{"formula": "Lu2S3", "sg": "R-3m", "case": "element: S", "xc": "r2SCAN+D4", "energy of a vacancy of S in a face [eV]": 4.78}
{"formula": "monoclinic Y4As2S3", "sg": "P2/m, No. 10", "case": "element: S", "xc": "r2SCAN+D4", "energy of a vacancy of S in a face [eV]": 3.75}
{"formula": "monoclinic Sc2S3", "sg": "C2/m, No. 12", "case": "element: S", "xc": "r2SCAN+D4", "energy of a vacancy of S in a face [eV]": 3.73}
{"formula": "monoclinic SrLu2Hf4S12", "sg": "C2/m, No. 12", "case": "element: S", "xc": "r2SCAN+rVV10", "energy of a vacancy of S in a face [eV]": 4.53}